When CaSb (P-62m, No. 189) is calculated with r2SCAN+rVV10, the mean Bader basin volume (Ca) is 15.7 Å³ and the mean Bader basin volume (Sb) is 48.6 Å³. When usovite-type Ba2CaCuF14Fe2 is calculated with r2SCAN+U, the elastic constant (C44) is 29.3 GPa, the elastic constant (C55) is 25.0 GPa, the elastic constant (C66) is 31.3 GPa, the elastic constant (C15) is -3.0 GPa, the elastic constant (C25) is -2.7 GPa and the elastic constant (C35) is 0.9 GPa. When Pd2Ta5 (I4/mmm, No. 139) is calculated with DFT (r2SCAN), the shear modulus is 73.6 GPa, the Young's modulus is 198 GPa, the Poisson ratio is 0.34, the density is 15.5 g/cm³, the hydrostatic bulk modulus is 209 GPa and the universal anisotropy index is 0.51. When Al2Br2Cl6Mn (C2/m, No. 12) is calculated with r2SCAN+U+rVV10, the largest spin moment within a sphere is 4.50 μB.